Calculated properties

formula & theory & shortest bond between an Ti atom of the adsorbate and an Ti atom of the surface [Å] & shortest Ti-Al distance (adsorbate Ti, surface Al) [Å] & shortest N-Al distance (adsorbate N, surface Al) [Å] & shortest Cl-Al distance (adsorbate Cl, surface Al) [Å] & r(Ti–N) within the adsorbate [Å] & longest C-N bond length in the adsorbate [Å] \\
\hline
Ti(N(CH3)2)2Cl2 adsorbed on Al-terminated Al3Ti(110) & rev-vdW-DF2 & 2.82 & 2.92 & 1.97 & 2.46 & 2.27 & 1.49 \\